Simulation summary

r2SCAN on r2SCAN+rVV10 geometries gives a surface W atom (bonded to 10 W, and to 2 C and Ru of the adsorbate; 0.1 Å below the adsorbate-free surface's top heavy atom; one of 2 alike) beside intact adsorbed tricarbonyl(1,3-cyclohexadiene)ruthenium on clean (110) surface of tungsten (θ = 0.88 nm⁻²) (remark: partly dissociated, with a bond stretched by over 18%) a net Bader charge of the tungsten atom in the ground state of 0.41 e, a Bader charge of W with the core hole (hole charge included) of -0.19 e and a peak-to-peak variation of the initial-state tungsten 4f7/2 shift among like atoms of 0.23 eV.